Computed values

## ZnCrN₂ in I4̄2d, #122
r²SCAN results
logarithmic volume derivative of the magnetic moment: 0.46
B: 185 GPa

## VMn₄Al₃ in P4/mmm, #123
r²SCAN results
logarithmic volume derivative of the magnetic moment: 1.02
B: 91.7 GPa

## FeIr₅ in Cm, #8
r²SCAN results
logarithmic volume derivative of the magnetic moment: 0.79
B: 328 GPa

## CoIn in P6/mmm, #191
r²SCAN results
logarithmic volume derivative of the magnetic moment: 0.63
B: 101 GPa

## ScCl (scandium monochloride) in R3̄m, #166
r2SCAN+rVV10 results
logarithmic volume derivative of the magnetic moment: -0.15
B: 30.3 GPa

## Na₃Cd₂IrO₆ in C2/m, #12
r²SCAN results
logarithmic volume derivative of the magnetic moment: 0.08
B: 90.2 GPa

## Cu₃Ru₄O₁₂ in Im3̄, #204
r²SCAN results
logarithmic volume derivative of the magnetic moment: 0.75
B: 241 GPa

## EuHg in Pm3̄m, #221
r²SCAN results
logarithmic volume derivative of the magnetic moment: 0.04
B: 41.3 GPa

## Ba₂CaRuO₆ in Fm3̄m, #225
r²SCAN results
logarithmic volume derivative of the magnetic moment: 0.06
B: 122 GPa

## Ta2Co2Au in P4/mbm
r²SCAN results
logarithmic volume derivative of the magnetic moment: 3.90
B: 212 GPa

## Ca₈MgGa₂ in Immm, #71
r²SCAN results
logarithmic volume derivative of the magnetic moment: -2.05
B: 22.8 GPa

## Cr3NiP4 in Pm
r²SCAN results
logarithmic volume derivative of the magnetic moment: 3.11
B: 104 GPa